Formula & Symmetry & Case & Functional & Remark & Principal ⁷³Ge hyperfine value (smallest in size) [MHz] & Principal ⁷³Ge hyperfine value (middle in size) [MHz] & Principal ⁷³Ge hyperfine value (largest in size) [MHz] \\
\hline
rutile GeO2 & P42/mnm & Cd on Ge's site, charge -1, spin 1/2, about D2h symmetry, nucleus: Ge with 6 O at 1.85 to 1.91 Å, 3.45 Å from the atom with the most spin, mean of 4 alike & HSE06 & the isotropic part lacks core polarization & 3.72 & 4.09 & 4.16 \\
diamond-cubic Ge & Fd-3m, #227 & substitutional Mn dopant (Mn_Ge), at the measured lattice, charge -2, spin 5/2, about Td symmetry, nucleus: Ge with 3 Ge at 2.43 to 2.44 Å and 1 Mn at 2.46 Å, 2.46 Å from the atom with the most spin, mean of 4 alike & HSE06 & the isotropic part lacks core polarization & 3.98 & 3.98 & 4.71 \\